First-principles data

compound & symmetry & case & method & remark & result \\
\hline
low-density amorphous InGaZnO4 (5.53 g/cm³) & - & O atom (bonded to 1 Ga and 2 Zn; 2.67 Å from the defect) at an O vacancy holding one H (charge -1; as H on metal; the missing O was bonded to 2 In and 1 Zn; nearest metals Zn at 1.7 Å, In at 1.7 Å, In at 2.3 Å, Zn at 3.2 Å and In at 3.3 Å) & DFT-r2SCAN & such values missed their lab check; a learned potential made the glass; metals trap two of the electrons, and in HSE06 such forms are almost never as stable as charge +1 & ¹⁷O quadrupole coupling C_Q (eQV_zz/h) 5.02 MHz; EFG tensor asymmetry 0.38 \\
adatom of S on free-standing monolayer MoS2 (2H) under 2% biaxial compression & - & - & DFT-HSE06 & not checked against measurements & binding energy of the free neutral atom to the sheet (positive if bound) 1.65 eV \\
CsCl-type RuAl Σ3 (111)[1-10] symmetric tilt boundary with P replacing Ru & - & 6.49 solute atoms per nm² & DFT-r2SCAN & - & d_min(P-Ru) 2.24 Å; d_min(P-Al) 2.58 Å; q_Bader(P solute) -1.29 e; extra boundary-normal displacement of the grains compared with the clean boundary (positive = expansion) 0.06 Å \\
Pt & Fm-3m & In on Pt's site at the coherent twin boundary on (111) & DFT-r2SCAN & not checked against measurements & E_seg at the site nearest the fault plane, negative for binding -0.038 eV; ΔE_seg (most favorable site near the fault, negative = segregation favored) -0.069 eV \\
ZnEt2 adsorbed on fluorinated bixbyite In2O3(111), with 3.4 bridging F per nm² & - & coverage 0.56 per nm², intact & HSE06-D3//r2SCAN+rVV10 & not checked against measurements; at best metastable, as a reacted form is lower in r2SCAN+rVV10; a bond of the surface opens & adsorption energy, defined as E(adsorbate/surface) − E(surface) − E(free adsorbate) -1.28 eV \\
[Zr(C2H5O7P2)(OH)(H2O)4] (solvent: water) & - & dodecahedral, singlet, ligand bound by 3 phosphoryl O, protonated at alcohol O and phosphoryl O; ligand, in any protonation state: 1-hydroxyethane-1,1-diphosphonate & B3LYP-D4/C-PCM with no outer waters & - & O–H bond length for the most positively charged H 0.972 Å; zero-point vibrational energy (ZPVE) 552.5 kJ mol⁻¹; coordination number of the Zr center 8 \\
HF/α-cristobalite SiO2(101) with 4.9 F nm⁻² & - & coverage 0.61 per nm², intact & rev-vdW-DF2//r2SCAN+rVV10 & not checked against measurements & adsorption energy, defined as E(adsorbate/surface) − E(surface) − E(free adsorbate) -0.19 eV \\
amorphous In-Ga-Zn-O (In:Ga:Zn = 3:1:2) & - & O atom (neighbours Zn at 1.87 Å (which has 3 O), Ga at 1.87 Å (5 O), In at 2.08 Å (5 O); 2.66 Å from the defect) at an O vacancy holding one H (charge +1; as H on metal; the missing O was bonded to 3 In and 1 Zn; nearest metals Zn at 2.0 Å, In at 2.2 Å, In at 2.5 Å, In at 2.5 Å and In at 3.6 Å) & LAK ΔSCF on r2SCAN geometries & not checked against measurements; a learned potential made the glass; without the cell's charged background, about 0.2 eV higher per unit of positive charge & O 1s core-level binding energy shift relative to the O average in the defect-free film 0.07 eV \\
I_S defect in a free-standing 1T-HfS2 monolayer & - & - & dielectric-dependent range-separated hybrid r2SCAN & a shallow level, mostly set by the cell's size; depends on the cell's size; such values missed their lab check & (+/0) level relative to the valence band maximum 2.36 eV; (+/0) level's depth below the conduction band minimum 0.69 eV; CTL (+1/0) w.r.t. vacuum -5.13 eV \\
the gas-phase dissociation GeH(OMe)2⁺ → Ge(OMe)2⁺ (rearranged) + H & - & - & ωB97M-V//ωB97X-D3(BJ) & not checked against measurements & D(0 K) 2.86 eV \\
isolated system of one neutral krypton atom and one neutral lead atom & - & lowest electronic state found, spin-unrestricted & scalar-relativistic r2SCAN & - & net number of unpaired electrons at 2.4 Å 2; net number of unpaired electrons at 2.6 Å 2; net number of unpaired electrons at 2.8 Å 2; net number of unpaired electrons at 3 Å 2; net number of unpaired electrons at 3.25 Å 2 \\
aqueous-phase silicon–oxygen bond scission by HF2⁻ in silicon oxynitride modeled as the SiF3-OSi(NH2)3 cluster & - & 3 further explicit waters, etchant at 1 mol/L, associative path & PBE0-D3(BJ)/SMD//B3LYP-D4 & this method missed its lab check & G(reactant complex) − G(separated reactants) at 25 °C 20.8 kJ mol⁻¹; ΔG(INT1, adduct) at 25 °C relative to separated reactants -29.5 kJ mol⁻¹; Gibbs energy at 25 °C of the second transition state, where the silicon–fluorine bond forms, referenced to infinitely separated reactants 5.4 kJ mol⁻¹; ΔG(IM2) relative to isolated reactants (adduct, T = 25 °C) -27.5 kJ mol⁻¹; ΔG(TS3, 3 H transfers) vs. separated reactants at 25 °C -7.3 kJ mol⁻¹; relative Gibbs energy of intermediate 3 (adduct, 25 °C, separated reactants = 0) -33.3 kJ mol⁻¹ \\
Li5 Tl2 & R-3m & r2SCAN structure & r2SCAN + Boltzmann transport with a constant relaxation time & this method missed its lab check on Hall coefficients for a constant mean free path; a component's sign depends on the scattering that is assumed & ordinary Hall effect (OHE) coefficient in a weak a-axis magnetic field at 295 K (negative for electrons) -0.631 ×10⁻¹⁰ m³/C; 295 K low-field ordinary Hall coefficient (B along c, electrons negative, holes positive) 1.88 ×10⁻¹⁰ m³/C; direction-averaged initial slope dρ_H/dB of the ordinary Hall resistivity at 295 K (negative if electron-like) 0.207 ×10⁻¹⁰ m³/C \\
dissociation of adsorbed NH3 into adsorbed NH2 and H on CH2CHCH2-precovered Mo(110) (1.8 CH2CHCH2 per nm²) & - & 1.12 nm² cell & r2SCAN+rVV10//rev-vdW-DF2 & not checked against measurements & reaction energy with each species adsorbed separately -1.08 eV \\
rutile tin dioxide & - & Li(Sn), charge -3, no free-carrier scattering, 1e20 defects/cm³, averaged over directions & HSE06 (partly with r2SCAN force constants) + T-matrix and Boltzmann transport & the same calculation in r2SCAN missed its lab check on dopants that give free carriers; the defect's scattering is probably a little low & κ_lat at 300 K with the defect modeled as a pure force-constant perturbation 26.7 W/m·K \\
aluminum nitride (AlN) & P6_3mc & nitrogen recoil atom, wurtzite structure, bonded to 4 Al, 192-atom cell at 0 K, kicked along [-1 0.57 0.43 0.55], 33° from pointing at a bonded neighbour, on a line that passes 1.0 Å from the Al atom 1.6 Å ahead, one trajectory after a recoil of 20.6 eV & r2SCAN molecular dynamics & - & PKA kinetic energy at t = 26.38 fs 1.17 eV; PKA kinetic energy at t = 39.42 fs 0.61 eV; PKA kinetic energy at t = 60.47 fs 0.47 eV; PKA kinetic energy at t = 88.54 fs 0.13 eV; PKA kinetic energy at t = 130.65 fs 0.57 eV; PKA kinetic energy at t = 197.31 fs 0.32 eV \\